Computed values

PET-OMAD-S (machine-learned potential) run on TaHfMoP3 (R3) (remark: without LO-TO splitting) finished: highest zone-center phonon frequency = 382 cm⁻¹
SevenNet-0 (machine-learned potential) run on hexagonal Al3Ba2Ge (P-6m2) (remark: without LO-TO splitting) finished: highest zone-center phonon frequency = 326 cm⁻¹
BLYP+D3(BJ) run on orthorhombic CClF3 (Cmc21), at 2 GPa (remark: without LO-TO splitting) finished: highest zone-center phonon frequency = 1078 cm⁻¹
SevenNet-l3i5 (machine-learned potential) run on cubic Laves phase Cr2Nb (remark: without LO-TO splitting) finished: highest zone-center phonon frequency = 360 cm⁻¹
GGA-PBEsol run on cubic ZrLu3 (Pm-3m), on the lattice of Sc3Zr (remark: without LO-TO splitting) finished: highest zone-center phonon frequency = 148 cm⁻¹
rVV10 run on BiTeF (P3m1), -0.8% uniaxial strain along [11-20] (remark: doubtful: it relaxed to a cell whose proportions differ from the given one's by over 8%; without LO-TO splitting) finished: highest zone-center phonon frequency = 166 cm⁻¹
GGA-PBEsol run on tetragonal TlKH2Cl4 (I422) (remark: without LO-TO splitting) finished: highest zone-center phonon frequency = 978 cm⁻¹
vdW-DF-C09 run on tetragonal Ga2Au2Ba (I4/mmm) (remark: without LO-TO splitting) finished: highest zone-center phonon frequency = 165 cm⁻¹
HSE12s run on tetragonal AlIr2ZrCa (I-4m2) (remark: without LO-TO splitting) finished: highest zone-center phonon frequency = 320 cm⁻¹
sX-LDA run on hexagonal SrLiP (P-6m2), +2.4% biaxial strain in the (11-20) plane (remark: without LO-TO splitting) finished: highest zone-center phonon frequency = 435 cm⁻¹
rVV10 run on trigonal Pt2ZrS2Te4 (P3m1), +2.25% biaxial strain in the (0001) plane, other dimensions held (remark: without LO-TO splitting) finished: highest zone-center phonon frequency = 263 cm⁻¹
GGA-PBEsol run on triclinic AuYNa2I5Br (P1) (remark: without LO-TO splitting) finished: highest zone-center phonon frequency = 194 cm⁻¹
GGA-PBEsol run on orthorhombic Al4RhTi (Cmmm) (remark: without LO-TO splitting) finished: highest zone-center phonon frequency = 410 cm⁻¹
N12 run on Ba2ScSbO6 (Fm-3m), +2.25% biaxial strain in the (001) plane, other dimensions held (remark: without LO-TO splitting) finished: highest zone-center phonon frequency = 707 cm⁻¹
MACE-MPA-0 (machine-learned potential) run on TiIrCu (I4mm) (remark: without LO-TO splitting) finished: highest zone-center phonon frequency = 232 cm⁻¹
PET-MAD-S 1.6 (machine-learned potential) run on MgCd2ZnS4 (P3m1) (remark: without LO-TO splitting) finished: highest zone-center phonon frequency = 372 cm⁻¹
r²SCAN run on monoclinic ordered Ga0.5Al0.5N (Cm), +2.25% uniaxial strain along [100] (remark: without LO-TO splitting) finished: highest zone-center phonon frequency = 711 cm⁻¹
r²SCAN+D4 run on rhombohedral AgCa2LiCl6 (R3) (remark: without LO-TO splitting) finished: highest zone-center phonon frequency = 255 cm⁻¹
PET-MAD-S 1.6 (machine-learned potential) run on tetragonal Ga2InP3 (I-4m2), at 4 GPa (remark: without LO-TO splitting) finished: highest zone-center phonon frequency = 382 cm⁻¹
GGA-PBEsol run on orthorhombic AlCuSTe (I212121) (remark: without LO-TO splitting) finished: highest zone-center phonon frequency = 385 cm⁻¹
PET-OMAD-S (machine-learned potential) run on In4AuSb5 (Imm2), on the lattice of In4GaSb5 (remark: without LO-TO splitting) finished: highest zone-center phonon frequency = 173 cm⁻¹
GGA-PBEsol run on orthorhombic Pt2LuLa (Amm2) (remark: without LO-TO splitting) finished: highest zone-center phonon frequency = 139 cm⁻¹
GGA-PBEsol run on ZrTiZn (I4mm) (remark: without LO-TO splitting) finished: highest zone-center phonon frequency = 246 cm⁻¹
AM05 run on KAuBr2 (P63/mmc), on the lattice of KAuCl2 (remark: without LO-TO splitting) finished: highest zone-center phonon frequency = 275 cm⁻¹
PET-OMat-S (machine-learned potential) run on rhombohedral Al2InB2As5 (R3m) (remark: without LO-TO splitting) finished: highest zone-center phonon frequency = 613 cm⁻¹
GGA-PBEsol run on cubic ZnCuTiMg (F-43m), +3% biaxial strain in the (110) plane, other dimensions held (remark: without LO-TO splitting) finished: highest zone-center phonon frequency = 278 cm⁻¹
r²SCAN run on ZrSi2C3 (Imm2), +3% uniaxial strain along [010], other dimensions held (remark: without LO-TO splitting) finished: highest zone-center phonon frequency = 771 cm⁻¹
rev-vdW-DF2 run on cubic PtGe2 (Fm-3m) (remark: without LO-TO splitting) finished: highest zone-center phonon frequency = 165 cm⁻¹
rVV10 run on rhombohedral NbBSe (R-3m), +0.75% uniaxial strain along [1-100] (remark: without LO-TO splitting) finished: highest zone-center phonon frequency = 628 cm⁻¹
HSE run on L12 Pd3Pt (Pm-3m), -3% biaxial strain in the (001) plane, other dimensions held (remark: without LO-TO splitting) finished: highest zone-center phonon frequency = 255 cm⁻¹
r²SCAN+D3(BJ) run on 1T-TiTe2 (P-3m1), +0.5% uniaxial strain along [1-100] (remark: without LO-TO splitting) finished: highest zone-center phonon frequency = 273 cm⁻¹
HSE run on cubic AlMnTe (F-43m) (remark: not the ground state; without LO-TO splitting) finished: highest zone-center phonon frequency = 77 cm⁻¹